Calculations on the etch step *TiF + *O + HF(g) + H2O(g) → *TiF-F + *O-H + H2O(g), where F is shared with Ti (HF splitting its H-F bond over TiF and O, with H2O as the proton's relay) on fluorinated anatase TiO₂(101) surface with terminal and bridging F densities of 5.2 and 5.2 nm⁻² (at a site with one Ti that starts bonded to O at 1.86, O at 1.93, O at 1.93, O at 1.96, O at 2.00 and F at 1.98 Å, 1.16 nm² cell) with r2SCAN+rVV10 yield a r(Ti–F) (newly formed bond, product) of 2.03 Å and a r(O–H) (newly formed bond, product) of 0.98 Å.